{"compound": "Ba1 Cu1 Ge1", "space_group": "P6₃/mmc", "method": "r2SCAN", "atomic volume [Å³ per atom]": 26.0}
{"compound": "S4 Se1 Zr3", "space_group": "R3̄m", "method": "r2SCAN", "atomic volume [Å³ per atom]": 22.1}
{"compound": "Ga2 Nd2 O7 Sr1", "space_group": "Cmcm", "method": "r2SCAN", "K_0 [GPa]": 166}
{"compound": "Ba1 La1 N1 O3 Si1", "space_group": "P2₁2₁2₁", "system": "(1 0 0) face", "method": "r2SCAN", "surface energy [J/m²]": 1.04}
{"compound": "Au1 Ga1 O2", "space_group": "P6₃/mmc", "system": "neutral gallium vacancy defect (Vac_{Ga})", "method": "r2SCAN", "M_tot(with vacancy) − M_tot(pristine) [μB]": 0.00}
{"compound": "Ag2 Fe9 Hg1 Ni16", "space_group": "P4/mmm", "method": "r2SCAN", "density [g/cm3]": 8.24, "signed distance to the hull of all other phases (positive above) [meV per atom]": 433, "energy of cohesion [eV atom⁻¹]": 4.05, "DOS(E_F) [per eV per atom]": 0.75}
{"compound": "Au1 Ta1 W1", "space_group": "P4/mmm", "method": "r2SCAN", "density [g/cm3]": 18.46, "signed distance to the hull of all other phases (positive above) [meV per atom]": 32, "energy of cohesion [eV atom⁻¹]": 6.52, "DOS(E_F) [per eV per atom]": 0.43}
{"compound": "BeB12H12", "space_group": "C2/c", "method": "HSE06", "calculated band gap [eV]": 6.90}
{"compound": "spinel Co₃O₄", "system": "(3 1 1) face", "method": "r2SCAN+U", "surface energy [J/m²]": 2.01}
{"compound": "Ba1 O4 Re1", "space_group": "Cmcm", "method": "r2SCAN", "atomic volume [Å³ per atom]": 14.7}
{"compound": "Mg1 O4 S1", "space_group": "R3̄c", "method": "NEVPT2", "Ni²⁺ ³T_2 absorption band energy [eV]": 0.87, "Ni²⁺ ³T_1(F) absorption band energy [eV]": 1.49, "Ni(II) ³T1(P) d–d band energy [eV]": 3.15}
{"compound": "Ca1 Li2 N6 Na2 Si2 Sr2", "space_group": "Cm", "method": "HSEsol", "calculated band gap [eV]": 3.19}
{"compound": "F1 Ga2 In1 O4", "space_group": "R3̄m", "method": "the study of doping limits (r2SCAN+rVV10, against HSE06's band edges)", "p-type doping limit relative to the valence band maximum [eV]": 2.11, "n-type doping limit (E_CBM − E_F) [eV]": -1.44}
{"compound": "F1 Li1 Mg1 O1", "space_group": "P6̄m2", "method": "r2SCAN", "shear modulus [GPa]": 49, "Young's modulus [GPa]": 127}
{"compound": "Ba1 Mo1 Se32 Sn30", "space_group": "P1", "method": "r2SCAN+rVV10", "atomic volume [Å³ per atom]": 27.1}
{"compound": "Ag1 Ir1 Pr2", "space_group": "P4/mmm", "method": "r2SCAN", "atomic volume [Å³ per atom]": 24.7}